Relaxed structures from a DFT study of Cr on Si's site at the Si core of the basal 90° Shockley partial in SiC (P63mc)

They can include metastable forms and reference structures, such as a clean host or a free molecule. Learned potentials proposed many of the starting structures, and made any amorphous part.

The defect in the dipole's cell (C448CrSi447, net moment 2 μB), relaxed in r2SCAN:
896
Lattice="19.5304 -20.1947 -1.4829 17.7455 20.1947 1.5496 0 0 12.3107" pbc="T T T"
C 7.012 -2.978 -0.085
Si 5.333 -2.253 -0.105
C 19.104 -17.969 -0.037
Si 20.902 -17.345 -0.037
C 20.984 -15.451 -0.012
C 15.69 -15.425 -0.016
Si 17.463 -14.801 -0.01
Si 22.776 -14.827 -0.005
C 17.5 -12.908 0.012
C 22.815 -12.921 0.022
Si 15.737 -12.276 0.013
Si 21.042 -12.286 0.02
Si 26.388 -12.314 0.046
C 10.431 -10.416 0.024
C 15.737 -10.397 0.033
C 21.052 -10.391 0.04
Si 13.965 -9.779 0.033
Si 19.272 -9.76 0.041
Si 24.619 -9.747 0.049
C 8.65 -7.951 0.005
Si 10.422 -7.356 0.038
C 31.811 -5.316 0.026
Si 6.935 -4.852 -0.033
Si 28.179 -4.575 0.036
C 33.735 -2.811 -0.01
C 28.169 -2.601 0.001
Si 31.967 -2.149 -0.025
C 26.398 -10.396 0.052
C 13.942 -7.9 0.052
C 19.25 -7.864 0.061
C 24.615 -7.83 0.065
C 29.971 -7.824 0.051
Si 15.697 -7.259 0.061
Si 21.022 -7.231 0.067
Si 26.398 -7.177 0.066
C 10.413 -5.507 0.062
C 15.645 -5.375 0.086
C 20.968 -5.339 0.089
C 26.383 -5.256 0.081
Si 12.14 -4.819 0.085
Si 17.392 -4.728 0.092
Si 22.737 -4.693 0.096
C 12.084 -2.933 0.133
C 17.277 -2.835 0.116
C 22.62 -2.8 0.126
Si 15.482 -2.219 0.126
Si 20.792 -2.188 0.121
Si 26.224 -2.075 0.133
C 20.575 -0.305 0.14
Si 18.769 0.322 0.131
Si 10.321 -2.407 0.156
C 15.255 -0.334 0.154
Si 13.427 0.278 0.199
Si 24.046 0.369 0.197
C 25.841 -0.22 0.302
C 9.897 -0.573 0.452
C 8.31 -0.558 1.1
C 29.622 -0.194 1.301
C 4.437 -2.874 1.446
Si 7.891 -2.391 1.441
Si 2.713 -2.212 1.448
C 2.932 -0.317 1.409
Si 4.76 0.294 1.363
Si 31.412 0.386 1.423
C 4.938 2.184 1.428
Si 6.778 2.768 1.437
Si 18.245 -17.332 1.504
C 23.657 -15.471 1.53
C 18.329 -15.441 1.525
Si 14.833 -14.777 1.526
Si 20.111 -14.812 1.53
C 14.858 -12.894 1.549
Si 7.768 -7.349 1.537
C 7.78 -5.494 1.52
C 30.999 -2.758 1.528
Si 34.669 -2.184 1.523
Si 29.209 -2.05 1.499
C 34.88 -0.291 1.486
Si 36.684 0.334 1.497
C 31.587 2.275 1.496
Si 33.361 2.882 1.509
Si 28.166 3.02 1.524
C 6.82 4.677 1.493
C 28.179 4.868 1.54
Si 29.949 5.451 1.538
Si 10.427 10.439 1.544
C 15.798 12.31 1.529
C 21.1 12.285 1.533
Si 17.583 12.932 1.526
Si 22.872 12.888 1.534
Si 12.24 12.976 1.528
C 17.643 14.826 1.504
C 22.909 14.765 1.51
Si 14.098 15.486 1.501
Si 19.434 15.454 1.499
C 19.554 17.351 1.467
Si 17.811 17.997 1.468
C 20.151 -12.913 1.554
C 25.488 -12.945 1.577
Si 13.093 -12.272 1.55
Si 18.383 -12.283 1.555
Si 23.712 -12.295 1.567
C 13.09 -10.406 1.567
C 18.389 -10.394 1.575
C 23.725 -10.389 1.584
Si 11.316 -9.806 1.565
Si 16.614 -9.765 1.576
Si 21.942 -9.755 1.583
Si 27.29 -9.746 1.594
C 11.304 -7.945 1.576
C 16.589 -7.875 1.597
C 21.928 -7.851 1.602
C 27.295 -7.818 1.602
Si 13.055 -7.298 1.592
Si 18.352 -7.243 1.603
Si 23.706 -7.209 1.607
Si 29.078 -7.17 1.589
C 13.02 -5.424 1.62
C 18.295 -5.355 1.626
C 23.665 -5.31 1.628
C 29.092 -5.235 1.577
Si 9.543 -4.917 1.602
Si 14.753 -4.752 1.63
Si 20.053 -4.714 1.632
Si 30.924 -4.659 1.562
Si 25.445 -4.645 1.631
C 10.51 2.085 1.649
C 21.249 2.227 1.648
C 26.43 2.389 1.639
Si 12.303 2.769 1.648
Si 17.7 2.836 1.641
Si 22.987 2.876 1.646
C 12.236 4.672 1.605
C 17.614 4.725 1.612
C 22.921 4.76 1.611
Si 8.626 5.288 1.561
Si 14.02 5.331 1.604
Si 19.379 5.364 1.608
Si 24.664 5.431 1.596
C 8.636 7.22 1.555
C 13.99 7.239 1.579
C 19.338 7.256 1.584
C 24.643 7.301 1.578
C 29.955 7.32 1.558
Si 12.202 7.865 1.57
Si 17.557 7.879 1.579
Si 22.869 7.895 1.58
Si 28.181 7.921 1.562
C 12.203 9.779 1.551
C 17.548 9.771 1.557
C 22.858 9.767 1.563
Si 15.774 10.408 1.551
Si 21.09 10.398 1.556
Si 26.4 10.381 1.566
C 9.558 -3.086 1.666
C 14.652 -2.86 1.663
C 19.934 -2.821 1.657
C 25.35 -2.746 1.669
Si 12.868 -2.26 1.682
Si 18.125 -2.202 1.657
Si 23.486 -2.157 1.67
C 17.919 -0.317 1.671
C 23.218 -0.28 1.722
Si 16.106 0.308 1.684
Si 21.418 0.337 1.683
C 15.938 2.201 1.651
C 12.577 -0.377 1.764
Si 10.705 0.186 1.892
Si 26.623 0.544 1.884
Si 7.493 0.208 2.747
Si 28.833 0.548 2.805
C 5.62 -0.359 2.874
C 19.104 -17.969 3.041
Si 20.902 -17.345 3.04
Si 6.936 -4.851 3.044
C 7.012 -2.978 2.993
Si 5.333 -2.253 2.973
C 32.238 -0.262 2.975
Si 2.073 0.322 2.957
Si 34.036 0.349 3.02
C 7.685 2.106 2.967
C 2.241 2.214 2.98
C 34.206 2.24 3.046
C 29.009 2.394 3.041
Si 4.056 2.827 2.975
Si 30.768 2.943 3.043
Si 5.93 5.333 3.034
C 14.974 14.842 3.043
C 20.288 14.81 3.042
Si 22.07 15.424 3.039
Si 16.777 15.467 3.038
C 16.895 17.364 3.012
C 20.984 -15.451 3.065
C 15.689 -15.425 3.062
Si 17.463 -14.801 3.067
Si 22.776 -14.827 3.073
C 17.5 -12.908 3.09
C 22.815 -12.921 3.1
Si 15.737 -12.276 3.091
Si 21.042 -12.286 3.098
Si 26.388 -12.314 3.123
C 10.433 -10.416 3.1
C 15.737 -10.397 3.11
C 21.052 -10.391 3.118
C 26.398 -10.396 3.13
Si 13.964 -9.779 3.111
Si 19.272 -9.76 3.118
Si 24.619 -9.747 3.127
C 8.651 -7.951 3.081
C 13.942 -7.9 3.129
C 19.25 -7.864 3.139
C 24.615 -7.83 3.143
C 29.972 -7.824 3.129
Si 10.423 -7.356 3.115
Si 15.697 -7.259 3.139
Si 21.022 -7.231 3.144
Si 26.398 -7.177 3.144
C 10.414 -5.507 3.139
C 31.812 -5.316 3.104
Si 28.179 -4.575 3.114
C 33.736 -2.811 3.068
C 28.169 -2.601 3.079
Si 31.968 -2.149 3.053
Si 9.544 2.693 3.139
C 9.527 4.627 3.118
C 14.935 4.71 3.149
C 25.546 4.831 3.136
C 30.813 4.816 3.071
Si 11.32 5.297 3.134
Si 16.709 5.352 3.146
Si 22.03 5.381 3.146
Si 27.301 5.466 3.09
C 11.309 7.221 3.111
C 16.669 7.251 3.121
C 21.995 7.267 3.123
C 27.296 7.326 3.099
Si 9.53 7.866 3.095
Si 14.883 7.873 3.115
Si 20.219 7.883 3.119
Si 25.52 7.913 3.112
C 9.535 9.789 3.083
C 14.878 9.772 3.092
C 20.207 9.767 3.092
C 25.514 9.774 3.105
Si 13.101 10.417 3.086
Si 18.436 10.404 3.091
Si 23.741 10.387 3.096
C 13.124 12.329 3.069
C 18.457 12.3 3.069
C 23.741 12.26 3.078
Si 14.917 12.945 3.064
Si 20.233 12.921 3.065
C 15.645 -5.375 3.164
C 20.968 -5.339 3.166
C 26.383 -5.256 3.159
Si 12.14 -4.818 3.162
Si 17.392 -4.728 3.169
Si 22.737 -4.693 3.174
C 12.085 -2.934 3.211
C 17.277 -2.835 3.194
C 22.62 -2.8 3.204
Si 10.321 -2.406 3.234
Si 15.481 -2.219 3.204
Si 20.792 -2.188 3.198
Si 26.224 -2.075 3.211
C 15.255 -0.334 3.231
C 20.575 -0.305 3.218
Si 18.769 0.322 3.208
C 13.245 2.171 3.2
C 18.605 2.214 3.184
C 23.867 2.259 3.191
Si 15.019 2.818 3.185
Si 20.357 2.849 3.181
Si 25.57 2.97 3.175
C 20.276 4.735 3.151
Si 13.427 0.278 3.277
Si 24.046 0.368 3.274
C 25.84 -0.22 3.379
C 9.898 -0.573 3.529
C 8.31 -0.557 4.178
C 29.622 -0.194 4.379
Si 4.76 0.293 4.441
C 4.438 -2.874 4.524
Si 7.891 -2.39 4.519
Si 2.713 -2.213 4.526
C 2.932 -0.317 4.487
Si 31.412 0.386 4.5
C 4.938 2.184 4.505
Si 6.778 2.768 4.515
C 19.554 17.353 4.544
Si 17.81 17.997 4.545
C 18.007 19.893 4.518
Si 18.245 -17.332 4.582
C 23.657 -15.471 4.608
C 18.329 -15.441 4.603
Si 14.833 -14.777 4.604
Si 20.11 -14.812 4.608
C 14.858 -12.894 4.626
C 20.151 -12.913 4.632
Si 13.092 -12.272 4.628
Si 18.383 -12.283 4.633
Si 23.712 -12.295 4.644
C 13.089 -10.406 4.645
Si 11.315 -9.806 4.643
Si 7.771 -7.348 4.614
C 7.782 -5.493 4.598
Si 30.924 -4.659 4.64
C 30.999 -2.758 4.606
Si 34.67 -2.185 4.6
Si 29.209 -2.05 4.577
C 34.88 -0.291 4.564
Si 36.684 0.334 4.575
C 31.587 2.275 4.574
Si 33.361 2.882 4.587
Si 28.166 3.02 4.602
C 6.82 4.677 4.571
C 28.179 4.868 4.618
Si 8.626 5.288 4.639
Si 29.949 5.45 4.615
C 8.636 7.22 4.633
C 29.955 7.32 4.636
Si 12.203 7.865 4.648
Si 28.181 7.921 4.639
C 12.204 9.779 4.628
C 17.541 9.771 4.63
C 22.859 9.768 4.637
Si 10.428 10.439 4.621
Si 15.77 10.408 4.626
Si 21.092 10.401 4.623
Si 26.403 10.381 4.64
C 15.797 12.311 4.606
C 21.1 12.287 4.606
Si 17.581 12.934 4.602
Si 22.873 12.889 4.611
Si 12.24 12.975 4.605
C 17.643 14.826 4.58
C 22.909 14.765 4.587
Si 14.098 15.486 4.579
Si 19.433 15.456 4.574
C 25.488 -12.945 4.654
C 18.389 -10.394 4.653
C 23.725 -10.389 4.661
Si 16.614 -9.765 4.654
Si 21.942 -9.755 4.661
Si 27.29 -9.746 4.672
C 11.303 -7.945 4.654
C 16.588 -7.875 4.674
C 21.928 -7.851 4.68
C 27.295 -7.818 4.679
Si 13.055 -7.298 4.67
Si 18.352 -7.243 4.681
Si 23.706 -7.209 4.685
Si 29.079 -7.17 4.667
C 13.02 -5.424 4.697
C 18.295 -5.355 4.704
C 23.665 -5.31 4.706
C 29.092 -5.235 4.654
Si 9.544 -4.916 4.679
Si 14.753 -4.752 4.707
Si 20.053 -4.714 4.71
Si 25.445 -4.645 4.709
C 9.559 -3.086 4.744
C 14.652 -2.86 4.74
C 19.934 -2.821 4.734
C 25.35 -2.746 4.747
Si 18.125 -2.202 4.735
Si 23.486 -2.157 4.748
C 17.919 -0.317 4.749
C 10.51 2.086 4.726
C 15.937 2.201 4.729
C 21.249 2.228 4.725
C 26.431 2.388 4.716
Si 12.304 2.769 4.726
Si 17.7 2.835 4.719
Si 22.987 2.875 4.724
C 12.236 4.673 4.682
C 17.613 4.724 4.69
C 22.921 4.759 4.688
Si 14.02 5.332 4.682
Si 19.378 5.36 4.684
Si 24.664 5.43 4.674
C 13.991 7.24 4.657
C 19.336 7.251 4.658
C 24.643 7.301 4.655
Si 17.557 7.879 4.656
Si 22.869 7.895 4.657
Si 12.868 -2.26 4.76
C 12.577 -0.377 4.842
C 23.218 -0.279 4.799
Si 16.106 0.308 4.761
Si 21.418 0.337 4.761
Si 10.705 0.186 4.969
Si 26.623 0.543 4.961
Si 7.493 0.207 5.825
Si 28.833 0.548 5.882
C 5.62 -0.359 5.951
Si 2.073 0.322 6.034
C 7.685 2.106 6.045
C 19.104 -17.969 6.118
Si 20.902 -17.345 6.118
C 20.984 -15.451 6.143
C 15.689 -15.425 6.139
Si 17.463 -14.801 6.145
Si 6.938 -4.849 6.122
C 7.013 -2.976 6.07
C 33.736 -2.811 6.146
Si 5.334 -2.253 6.05
Si 31.968 -2.149 6.131
C 32.238 -0.262 6.053
Si 34.036 0.349 6.097
C 2.241 2.213 6.057
C 34.206 2.24 6.124
C 29.009 2.394 6.119
Si 4.056 2.827 6.053
Si 30.768 2.943 6.121
C 30.813 4.816 6.149
Si 5.93 5.333 6.111
C 20.179 9.749 6.126
C 13.125 12.329 6.147
C 18.453 12.303 6.144
Si 14.918 12.945 6.142
Si 20.23 12.923 6.137
C 14.975 14.842 6.121
C 20.287 14.814 6.116
Si 22.07 15.424 6.117
Si 16.778 15.466 6.116
C 16.896 17.364 6.09
Si 22.776 -14.827 6.15
C 17.5 -12.908 6.167
C 22.815 -12.921 6.177
Si 15.737 -12.276 6.169
Si 21.042 -12.286 6.175
Si 26.388 -12.314 6.201
C 10.431 -10.416 6.179
C 15.737 -10.397 6.188
C 21.052 -10.391 6.195
C 26.398 -10.396 6.207
Si 13.964 -9.779 6.188
Si 19.272 -9.76 6.196
Si 24.619 -9.747 6.205
C 8.65 -7.951 6.16
C 13.942 -7.9 6.207
C 19.25 -7.864 6.216
C 24.615 -7.83 6.22
C 29.972 -7.824 6.207
Si 10.422 -7.356 6.193
Si 15.697 -7.259 6.216
Si 21.022 -7.231 6.222
Si 26.398 -7.177 6.222
C 10.414 -5.507 6.217
C 15.645 -5.375 6.242
C 20.968 -5.339 6.244
C 26.383 -5.256 6.236
C 31.812 -5.316 6.182
Si 12.14 -4.819 6.24
Si 17.392 -4.728 6.247
Si 28.179 -4.575 6.191
C 28.169 -2.601 6.156
Si 9.545 2.693 6.217
C 9.527 4.627 6.196
C 14.935 4.71 6.227
C 20.275 4.735 6.229
C 25.546 4.83 6.213
Si 11.32 5.297 6.211
Si 16.709 5.353 6.223
Si 22.031 5.378 6.222
Si 27.301 5.466 6.168
C 11.31 7.221 6.188
C 16.67 7.252 6.199
C 21.996 7.263 6.199
C 27.296 7.326 6.177
Si 9.53 7.866 6.172
Si 14.883 7.873 6.192
Si 20.218 7.873 6.196
Si 25.521 7.912 6.19
C 9.536 9.789 6.161
C 14.879 9.773 6.17
C 25.52 9.773 6.179
Si 13.102 10.417 6.164
Si 18.426 10.408 6.166
Si 23.746 10.39 6.168
C 23.745 12.262 6.154
Si 22.737 -4.693 6.251
C 12.085 -2.934 6.288
C 17.277 -2.835 6.272
C 22.62 -2.8 6.282
Si 10.321 -2.406 6.312
Si 15.481 -2.219 6.281
Si 20.792 -2.188 6.276
Si 26.224 -2.075 6.288
C 15.255 -0.334 6.309
C 20.575 -0.305 6.296
Si 18.769 0.322 6.286
C 13.245 2.171 6.278
C 18.604 2.214 6.262
C 23.867 2.259 6.269
Si 15.019 2.818 6.262
Si 20.356 2.849 6.259
Si 25.57 2.969 6.253
Si 13.427 0.279 6.354
Si 24.046 0.368 6.352
C 25.841 -0.22 6.457
C 9.898 -0.573 6.607
C 8.31 -0.557 7.256
C 29.622 -0.194 7.457
Si 4.76 0.293 7.518
C 4.437 -2.874 7.602
Si 7.891 -2.39 7.597
Si 2.713 -2.213 7.604
C 2.932 -0.317 7.564
C 34.88 -0.291 7.641
Si 31.412 0.386 7.578
C 4.938 2.184 7.583
Si 6.778 2.768 7.593
C 6.82 4.677 7.649
C 19.555 17.35 7.623
Si 17.811 17.996 7.623
C 18.007 19.892 7.596
Si 18.245 -17.332 7.659
C 23.657 -15.471 7.685
C 18.329 -15.441 7.68
Si 14.833 -14.777 7.682
Si 20.11 -14.812 7.686
C 14.858 -12.894 7.704
C 20.151 -12.913 7.709
C 25.488 -12.945 7.732
Si 13.092 -12.272 7.706
Si 18.383 -12.283 7.71
Si 23.712 -12.295 7.722
C 13.089 -10.406 7.723
C 18.389 -10.394 7.73
C 23.725 -10.389 7.739
Si 11.315 -9.806 7.721
Si 16.614 -9.765 7.731
Si 21.942 -9.755 7.739
Si 27.29 -9.746 7.75
C 11.303 -7.945 7.732
Si 7.771 -7.348 7.694
Si 13.055 -7.298 7.748
Si 29.079 -7.17 7.745
C 7.782 -5.493 7.676
C 29.092 -5.235 7.732
Si 30.924 -4.659 7.718
C 30.999 -2.758 7.683
Si 34.67 -2.185 7.678
Si 29.209 -2.05 7.654
Si 36.684 0.334 7.653
C 31.587 2.275 7.652
Si 33.361 2.882 7.665
Si 28.166 3.02 7.68
C 28.179 4.868 7.696
Si 8.626 5.288 7.716
Si 29.949 5.451 7.693
C 8.636 7.22 7.71
C 13.991 7.24 7.735
C 19.338 7.253 7.74
C 24.648 7.294 7.733
C 29.955 7.32 7.714
Si 12.203 7.865 7.725
Si 17.558 7.88 7.734
Si 22.871 7.882 7.735
Si 28.181 7.921 7.718
C 22.913 9.748 7.718
C 12.205 9.779 7.706
C 17.545 9.772 7.712
Si 10.428 10.439 7.699
Si 15.771 10.408 7.706
Cr 21.085 10.391 7.714
Si 26.4 10.381 7.721
C 15.798 12.31 7.685
C 21.1 12.339 7.685
Si 17.582 12.933 7.682
Si 22.88 12.89 7.689
Si 12.241 12.975 7.683
C 17.644 14.825 7.659
C 22.914 14.769 7.665
Si 14.099 15.486 7.657
Si 19.435 15.453 7.654
C 16.588 -7.875 7.752
C 21.928 -7.851 7.758
C 27.295 -7.818 7.757
Si 18.352 -7.243 7.758
Si 23.706 -7.209 7.763
C 13.02 -5.424 7.775
C 18.295 -5.355 7.782
C 23.665 -5.31 7.784
Si 9.544 -4.916 7.757
Si 14.753 -4.752 7.785
Si 20.053 -4.714 7.788
Si 25.445 -4.645 7.787
C 9.559 -3.086 7.822
C 14.652 -2.86 7.818
C 19.934 -2.821 7.812
C 25.35 -2.746 7.825
Si 12.868 -2.26 7.837
Si 18.125 -2.202 7.812
Si 23.486 -2.157 7.825
C 17.919 -0.317 7.826
Si 16.106 0.308 7.839
Si 21.418 0.337 7.839
C 10.51 2.085 7.804
C 15.937 2.201 7.806
C 21.249 2.228 7.803
C 26.43 2.389 7.794
Si 12.304 2.769 7.803
Si 17.7 2.835 7.797
Si 22.987 2.874 7.802
C 12.237 4.673 7.76
C 17.613 4.724 7.768
C 22.922 4.759 7.767
Si 14.02 5.332 7.759
Si 19.378 5.361 7.764
Si 24.666 5.426 7.752
C 12.577 -0.377 7.92
C 23.218 -0.28 7.877
Si 10.705 0.186 8.047
Si 26.623 0.543 8.039
Si 7.493 0.208 8.902
C 5.62 -0.359 9.029
Si 28.833 0.548 8.96
C 7.012 -2.978 9.148
Si 5.333 -2.253 9.128
C 32.238 -0.262 9.131
Si 2.073 0.322 9.112
C 7.685 2.106 9.122
C 2.241 2.214 9.135
Si 4.056 2.827 9.13
C 19.104 -17.969 9.196
Si 20.902 -17.345 9.196
C 20.984 -15.451 9.221
C 15.689 -15.425 9.217
Si 17.463 -14.801 9.223
Si 22.776 -14.827 9.228
C 17.5 -12.908 9.245
Si 15.737 -12.276 9.246
C 8.651 -7.951 9.239
Si 6.936 -4.851 9.2
C 33.736 -2.811 9.223
C 28.169 -2.601 9.234
Si 31.968 -2.149 9.208
Si 34.036 0.35 9.175
C 34.206 2.24 9.201
C 29.009 2.394 9.197
Si 30.768 2.943 9.198
C 30.813 4.816 9.226
Si 5.93 5.333 9.189
Si 27.301 5.466 9.246
Si 9.53 7.866 9.25
C 9.536 9.789 9.238
C 14.879 9.773 9.249
Si 13.102 10.417 9.242
C 13.125 12.329 9.225
C 18.453 12.301 9.227
C 23.744 12.262 9.236
Si 14.918 12.945 9.22
Si 20.23 12.921 9.228
C 14.975 14.842 9.199
C 20.287 14.813 9.202
Si 22.071 15.423 9.195
Si 16.778 15.466 9.194
C 16.895 17.364 9.168
C 22.815 -12.921 9.255
Si 21.042 -12.286 9.253
Si 26.388 -12.314 9.279
C 10.433 -10.416 9.258
C 15.737 -10.397 9.266
C 21.052 -10.391 9.273
C 26.398 -10.396 9.285
Si 13.964 -9.779 9.266
Si 19.272 -9.76 9.274
Si 24.619 -9.747 9.282
C 13.942 -7.9 9.285
C 19.25 -7.864 9.294
C 24.615 -7.83 9.298
C 29.972 -7.824 9.285
Si 10.422 -7.356 9.271
Si 15.697 -7.259 9.294
Si 21.022 -7.231 9.3
Si 26.398 -7.177 9.299
C 10.414 -5.507 9.295
C 15.645 -5.375 9.319
C 20.968 -5.339 9.322
C 26.383 -5.256 9.314
C 31.812 -5.316 9.259
Si 12.14 -4.819 9.318
Si 17.392 -4.728 9.325
Si 22.737 -4.693 9.329
Si 28.179 -4.575 9.269
C 17.277 -2.835 9.35
C 18.604 2.214 9.34
C 23.867 2.259 9.347
Si 9.545 2.693 9.294
Si 15.019 2.818 9.34
Si 20.356 2.849 9.337
Si 25.57 2.969 9.331
C 9.527 4.627 9.274
C 14.935 4.71 9.305
C 20.275 4.735 9.308
C 25.546 4.83 9.292
Si 11.32 5.297 9.289
Si 16.709 5.353 9.301
Si 22.031 5.378 9.303
C 11.31 7.221 9.266
C 16.67 7.252 9.277
C 21.996 7.263 9.279
C 27.296 7.326 9.255
Si 14.883 7.873 9.27
Si 20.217 7.87 9.279
Si 25.522 7.912 9.268
C 20.176 9.745 9.307
C 25.52 9.773 9.265
Si 18.427 10.406 9.251
Si 23.746 10.39 9.262
C 12.085 -2.934 9.366
C 22.62 -2.8 9.36
Si 10.321 -2.407 9.39
Si 15.481 -2.219 9.359
Si 20.792 -2.188 9.354
Si 26.224 -2.075 9.366
C 15.255 -0.334 9.387
C 20.575 -0.305 9.373
Si 13.427 0.279 9.432
Si 18.769 0.321 9.364
Si 24.046 0.368 9.43
C 13.245 2.171 9.355
C 25.841 -0.22 9.535
C 9.897 -0.573 9.685
C 8.31 -0.558 10.333
C 29.622 -0.194 10.534
C 2.932 -0.317 10.642
Si 4.76 0.294 10.596
Si 18.245 -17.332 10.737
C 4.437 -2.874 10.679
Si 7.891 -2.391 10.674
Si 2.713 -2.212 10.682
Si 29.209 -2.05 10.732
C 34.88 -0.291 10.719
Si 36.684 0.334 10.731
Si 31.412 0.386 10.656
C 4.938 2.184 10.661
C 31.587 2.275 10.729
Si 6.778 2.768 10.67
Si 33.361 2.882 10.742
C 6.82 4.677 10.726
C 17.643 14.826 10.738
C 22.909 14.765 10.743
Si 14.098 15.486 10.735
Si 19.434 15.455 10.734
C 19.554 17.352 10.701
Si 17.81 17.997 10.701
C 18.007 19.893 10.674
C 23.657 -15.471 10.763
C 18.329 -15.441 10.758
Si 14.833 -14.777 10.759
Si 20.111 -14.812 10.763
C 14.858 -12.894 10.782
C 20.151 -12.913 10.787
C 25.488 -12.945 10.81
Si 13.093 -12.272 10.784
Si 18.383 -12.283 10.788
Si 23.712 -12.295 10.8
C 13.09 -10.406 10.801
C 18.389 -10.394 10.808
C 23.725 -10.389 10.817
Si 11.316 -9.806 10.799
Si 16.614 -9.765 10.809
Si 21.942 -9.755 10.816
Si 27.29 -9.746 10.827
C 11.304 -7.945 10.81
C 16.589 -7.875 10.829
C 21.928 -7.851 10.835
C 27.295 -7.818 10.835
Si 7.768 -7.349 10.771
Si 13.055 -7.298 10.826
Si 18.352 -7.243 10.836
Si 23.706 -7.209 10.84
Si 29.078 -7.17 10.822
C 7.78 -5.494 10.753
C 29.092 -5.235 10.809
Si 9.543 -4.917 10.835
Si 30.924 -4.659 10.795
C 30.999 -2.758 10.761
Si 34.669 -2.184 10.756
Si 28.166 3.02 10.758
C 12.236 4.673 10.838
C 17.613 4.723 10.846
C 22.921 4.759 10.845
C 28.179 4.868 10.773
Si 8.626 5.288 10.794
Si 14.02 5.331 10.837
Si 19.378 5.359 10.844
Si 24.664 5.43 10.83
Si 29.949 5.45 10.771
C 8.636 7.22 10.788
C 13.991 7.24 10.812
C 19.335 7.249 10.823
C 24.643 7.301 10.811
C 29.955 7.32 10.791
Si 12.203 7.865 10.803
Si 17.556 7.879 10.813
Si 22.869 7.894 10.813
Si 28.181 7.921 10.796
C 12.204 9.779 10.784
C 17.541 9.771 10.795
C 22.859 9.767 10.799
Si 10.428 10.439 10.777
Si 15.77 10.408 10.786
Si 21.091 10.399 10.8
Si 26.403 10.381 10.802
C 15.797 12.31 10.763
C 21.1 12.285 10.77
Si 17.581 12.933 10.761
Si 22.873 12.889 10.768
Si 12.24 12.975 10.761
C 13.02 -5.424 10.853
C 18.295 -5.355 10.859
C 23.665 -5.31 10.861
Si 14.753 -4.752 10.863
Si 20.053 -4.714 10.865
Si 25.445 -4.645 10.864
C 9.558 -3.086 10.899
C 14.652 -2.86 10.896
C 19.934 -2.821 10.89
C 25.35 -2.746 10.902
Si 12.868 -2.26 10.915
Si 18.125 -2.202 10.89
Si 23.486 -2.157 10.903
C 17.919 -0.317 10.904
Si 16.105 0.308 10.916
Si 21.418 0.337 10.916
C 10.51 2.085 10.882
C 15.937 2.201 10.884
C 21.249 2.228 10.881
C 26.431 2.389 10.872
Si 12.303 2.769 10.881
Si 17.7 2.835 10.874
Si 22.987 2.875 10.88
C 12.577 -0.377 10.998
C 23.218 -0.28 10.955
Si 10.705 0.186 11.125
Si 26.623 0.543 11.117
Si 7.493 0.207 11.98
Si 28.833 0.548 12.038
C 5.62 -0.359 12.107
C 32.238 -0.262 12.208
Si 2.073 0.322 12.189
C 7.685 2.106 12.2
C 2.241 2.214 12.213
Si 4.056 2.827 12.208
C 16.895 17.364 12.246
Si 34.036 0.35 12.253
C 34.206 2.24 12.279
C 29.009 2.394 12.274
Si 30.768 2.943 12.276
C 30.813 4.816 12.304
Si 5.93 5.333 12.267
Si 27.301 5.466 12.323
C 11.309 7.221 12.344
C 27.296 7.326 12.333
Si 9.53 7.866 12.328
Si 14.883 7.873 12.348
Si 25.52 7.913 12.346
C 9.535 9.789 12.316
C 14.877 9.772 12.328
C 20.206 9.767 12.339
C 25.514 9.773 12.34
Si 13.101 10.417 12.321
Si 18.436 10.404 12.326
Si 23.741 10.386 12.334
C 13.124 12.329 12.303
C 18.457 12.3 12.302
C 23.741 12.26 12.312
Si 14.918 12.945 12.298
Si 20.233 12.92 12.302
C 14.974 14.842 12.277
C 20.289 14.809 12.277
Si 22.07 15.423 12.273
Si 16.777 15.467 12.272
C 13.245 2.171 12.433
C 18.605 2.214 12.418
C 23.867 2.259 12.425
Si 9.544 2.693 12.372
Si 15.019 2.818 12.418
Si 20.357 2.849 12.415
Si 25.57 2.97 12.409
C 9.527 4.627 12.351
C 14.935 4.71 12.383
C 20.276 4.734 12.386
C 25.546 4.831 12.369
Si 11.32 5.297 12.366
Si 16.708 5.352 12.379
Si 22.03 5.381 12.379
C 16.669 7.251 12.355
C 21.995 7.267 12.355
Si 20.219 7.882 12.354
C 18.007 19.893 13.751
